Computed values

Compound & System & Method & Remark & Minimum Ti–Si bond length [angstrom] & Longest Ti–Si bond length [angstrom] & d(Ti–C_ads) [angstrom] \\
\hline
bare C54-TiSi2(001) & surface Ti atom (bonded to 6 Si, and to C of the adsorbate; 0.1 Å above the adsorbate-free surface's top heavy atom) beside reacted Mo(CO)6 (split into C6MoO5 (on Si and Ti) and O (on Si and Ti)), coverage 0.64 per nm² & r²SCAN+rVV10 & the thin slab distorts; the surface is metastable, as it has a lower form; other products may be lower & 2.57 & 3.02 & 2.23 \\